Calculated properties

WS₂ (tungsten disulphide), free-standing 2D crystal, +0.75% in-plane biaxial strain
functional: LDA (VWN)
calculated direct band gap: 1.685 eV

GaAl3O6 [R3], +2% uniaxial strain along [0001]
functional: PBE+D3(BJ)
electron band mass: 0.37 m₀

tetragonal ordered Sc₀.₆In₀.₄N [I4/mmm], +0.5% isotropic strain within the (001) plane
functional: hybrid DFT (HSE06)
calculated direct band gap: 1.455 eV

CeB6 [Pm-3m], +0.5% uniaxial strain along [111]
functional: DFT-PBE
max. atomic spin moment ms: 0.690 μ_B
E_strain: 0.131 meV/atom
uniaxial stress (tension positive): 0.928 GPa
experiment: unstrained CeB6 (CaB6 type, Pm-3m): ordered moment = 0.7 μB (for Ce, 1.3 K)